Calculated properties

1. RuBiO3 [No. 221]: PW91 density of states within about 0.2 eV of the Fermi energy 0.749 states/eV per atom, DOS spin polarization near E_F -45.17 %, largest local spin magnetic moment μ_spin 0.650 μ_B
2. ordered Si0.5Sn0.5 [No. 156]: PBEsol density of states within about 0.2 eV of the Fermi energy 0.176 states/eV per atom, G_VRH 26.90 GPa, Young's modulus (Voigt–Reuss–Hill average) 69.79 GPa, C11 89.53 GPa, C12 42.66 GPa, C13 33.34 GPa
3. cubic perovskite ScRh3B: PBE (remark: doubtful: the average over energy may be far from the value at the Fermi level itself, and can even change the other way) density of states within about 0.2 eV of the Fermi energy 0.663 states/eV per atom
4. NbWS4 [No. 187]: PBE density of states within about 0.2 eV of the Fermi energy 0.431 states/eV per atom
5. NbWMoSi6 [Fmm2], -1.2% biaxial strain in the (001) plane: PBE density of states within about 0.2 eV of the Fermi energy 0.282 states/eV per atom, strain energy per atom 6.960 meV per atom, average in-plane normal stress (+ tensile, − compressive) -6.647 GPa
6. Si2CGe [No. 8], (010) in-plane biaxial strain of -2%: PBEsol (remark: doubtful: the k-mesh, or the interpolation on it, may be too coarse) density of states within about 0.2 eV of the Fermi energy 0.181 states/eV per atom
7. MoNbCN [No. 6]: LDA density of states within about 0.2 eV of the Fermi energy 0.537 states/eV per atom
8. Ni2GeSi [Pmn21], -3.6% uniaxial strain along [100], other dimensions held: RPBE density of states within about 0.2 eV of the Fermi energy 0.318 states/eV per atom